| compound | case | functional | remark | isotropic ¹⁷O hyperfine coupling a [MHz] | axial ¹⁷O hyperfine coupling b (A∥ = a + 2b) [MHz] |
|---|---|---|---|---|---|
| alpha-quartz SiO2 | Au substitutional on Si, charge +1, spin 1, about C1 symmetry, nucleus: O with 2 Si at 1.59 to 1.63 Å, 4.06 Å from the atom with the most spin | r²SCAN on HSE06 geometries | in a test radical the isotropic part was over 25% off the all-electron value | -3.58 | -5.80 |